DFT results

Sn2Ge6Se7S (Cm, #8) | LDA (remark: doubtful: it includes the strain energy of another functional's geometry) | ΔH_mix relative to SnGe3Se4 (Pm) and SnGe3S4 (Pm) 2.853 meV per atom
SnGe3Se2S2 (Pm, #6) | revPBE (remark: doubtful: it includes the strain energy of another functional's geometry) | ΔH_mix relative to SnGe3Se4 (Pm) and SnGe3S4 (Pm) -1.441 meV per atom